[DFT-r2SCAN] amorphous InGaZnO4, O atom (bonded to 2 In, 1 Ga and 1 Zn; 3.25 Å from the defect) at interstitial H (charge +1; as a hydroxyl; nearest metals Zn at 2.2 Å, Zn at 2.4 Å, Zn at 2.7 Å, In at 2.7 Å and In at 2.9 Å) (remark: not checked against measurements; a learned potential made the glass; without the cell's charged background, about 0.2 eV higher per unit of positive charge; with the core hole its sign may differ): initial-state O 1s core-level binding energy shift relative to the O average in the defect-free film = -0.18 eV, initial-state O 1s core-level shift (CLS) from the same atom's binding energy in the pristine structure = 0.15 eV